Simulation summary

Within PBE, MoWNb2O8 in C2/m is found to have a shortest distance from Mo to its first shell of neighbours of 1.999 Å and a longest distance from Mo to its first shell of neighbours of 2.076 Å. Mo2Ti2ZrN5 in C2/m was studied in PBE, where its shortest distance from Mo to its first shell of neighbours equals 2.086 Å and its longest distance from Mo to its first shell of neighbours equals 2.306 Å. MoWTe4 in P21/m was studied in PBE+D3(BJ), where its shortest distance from Mo to its first shell of neighbours equals 2.700 Å and its longest distance from Mo to its first shell of neighbours equals 2.873 Å. Within r2SCAN, Mo3WTa4N8 in C2/m is found to have a shortest distance from Mo to its first shell of neighbours of 2.205 Å and a longest distance from Mo to its first shell of neighbours of 2.222 Å. WMoO6 in P4mm was studied in PBEsol (remark: doubtful), where its shortest distance from Mo to its first shell of neighbours equals 1.701 Å. Mo2W2Se7Te in Pm was studied in PBE+D3(BJ), where its shortest distance from Mo to its first shell of neighbours equals 2.529 Å and its longest distance from Mo to its first shell of neighbours equals 2.536 Å. Within PBE, MoTi3Si3Ge in Pm is found to have a shortest distance from Mo to its first shell of neighbours of 2.572 Å and a longest distance from Mo to its first shell of neighbours of 2.787 Å.